{"compound": "NiAgCu3", "space_group": "Imm2", "method": "r²SCAN", "longest distance from Ag to its first shell of neighbours [Å]": 2.873}
{"compound": "Sc2InN3", "space_group": "Immm", "method": "HSEsol", "computed smallest direct gap [eV]": 2.805}